Calculated properties

compound  space group  system  method  remark  result
gas-phase formation of WBr4Cl and HBr from WBr5 and HCl by protonolysis  -  -  PW6B95-D3(BJ)//ωB97X-D3(BJ)  the same calculation in ωB97M-V missed its lab check on transition metals' reaction enthalpies; strong spin-orbit coupling is left out  ΔHr(T = 298 K) 2.1 kJ mol⁻¹
diamond-cubic Ge  Fd-3m  vacancy of Ge next to interstitial F, at the measured lattice, charge 0, spin 1/2, about Cs symmetry, nucleus: Ge with 4 Ge at 2.43 to 2.45 Å, 2.43 Å from the atom with the most spin  HSE06 hybrid DFT  sensitive to the k-mesh; the isotropic part lacks core polarization  ⁷³Ge isotropic HF parameter a -9.55 MHz; ⁷³Ge axial hyperfine parameter b (defined by A∥ = a + 2b) -2.54 MHz
amorphous Ga2O3  -  Ga atom (bonded to 5 O; 3.31 Å from the defect) at an O vacancy (charge +2; the missing O was bonded to 3 Ga; nearest metals Ga at 1.4 Å, Ga at 2.0 Å, Ga at 2.3 Å, Ga at 2.7 Å and Ga at 3.3 Å)  HSE06 on r2SCAN geometries  such values missed their lab check; a learned potential made the glass  ⁷¹Ga quadrupolar coupling constant C_Q -19.1 MHz
α-Bi2Se3  -  Au(i) defect  HSE06 hybrid DFT  -  shortest Au–Se separation, defect charge +3 2.40 Å; shortest Au–Se separation, defect charge +1 2.45 Å
Al7BN8  Cm  Ag(B) defect, ordered alloy  DD-RSH-CAM  -  shortest Ag–N separation, defect charge -2 2.27 Å; silver displacement from the lattice site in the -2 charge state 0.07 Å; shortest Ag–N separation, defect charge -4 2.28 Å; silver displacement from the lattice site in the -4 charge state 0.03 Å
Rh(111) (clean surface)  -  surface Rh atom (bonded to H and 9 Rh; level with the adsorbate-free surface's top heavy atom; one of 3 alike) beside the adsorbed product of the step Et* → CH2=CH2* + H* (earlier: Et is adsorbed alone), surface concentration Γ = 1.01 nm⁻²  PBEsol ΔSCF on r2SCAN+rVV10 geometries  the product may have lower forms  Rh 3d5/2 binding energy (referenced to the Fermi level, calibrated to one measured line) 306.77 eV; Rh 3d5/2 binding energy shift relative to the substrate peak -0.45 eV
low-density amorphous InGaZnO4 (4.75 g/cm³)  -  O atom (bonded to 2 In and 2 Zn; 3.08 Å from the defect) at an O vacancy holding one H (charge -1; as H on metal; the missing O was bonded to 2 In, 1 Ga and 1 Zn; nearest metals In at 1.7 Å, Ga at 2.0 Å, In at 2.4 Å, Zn at 2.7 Å and Zn at 3.4 Å)  r2SCAN meta-GGA  such values missed their lab check; a learned potential made the glass; it may ionize in a larger cell; metals trap two of the electrons, and in HSE06 such forms are almost never as stable as charge +1  ¹⁷O quadrupolar coupling constant C_Q 1.90 MHz; η (EFG) 0.79
a-In–Ga–Zn–O with cation ratio In:Ga:Zn = 1:3:6  -  O atom (bonded to 1 In, 1 Ga and 2 Zn at 1.86 to 2.27 Å), pristine, quenched model 6  HSE06 on r2SCAN geometries  such values missed their lab check; a learned potential made the glass  ¹⁷O quadrupolar coupling constant C_Q 1.74 MHz
otherwise H-covered Si(001)-2×1  -  reaction F* + H* → HF(g) (recombinative desorption) at facing atoms of two dimer rows (Ge-F and Ge-H), 2.36 nm² cell  rev-vdW-DF2//r2SCAN+rVV10  r2SCAN+rVV10 missed its lab check on barriers; a state with two lone dangling bonds may have a lower, spin-polarized form  barrier height ΔE‡ 1.80 eV; activation barrier for the reverse reaction, starting from the adsorbed products 0.18 eV; overall barrier for reaction and desorption, taken as the largest uphill energy difference from any earlier to any later state 2.02 eV
HfS2 monolayer on a polar CuInP2S6 monolayer  -  HfS2 on the polar layer's Cu-bearing face, √3×√3 on 1×1 cells twisted by 30°, polar layer strained to fit with its dipole pointing at the interface  optB86b-vdW  not checked against measurements; this method probably binds layers somewhat too strongly  interlayer binding energy Eb 21.98 meV/Å²
monoclinic HfO2  -  (Nb(Hf)–N(i)) defect complex, charge +2, atom: N with 2 O at 1.44 to 1.49 Å, 1 Nb at 2.07 Å and 1 Hf at 2.60 Å, part of the defect  r2SCAN meta-GGA  -  net Bader charge on N in the ground state -0.07 e
rhombohedral LaAlO3  R-3c  (Hf(Al)–Si(Al)) defect complex, charge +2, atom: Si with 6 O at 1.78 to 1.82 Å, part of the defect  r2SCAN meta-GGA  -  net Bader charge on Si in the ground state 3.23 e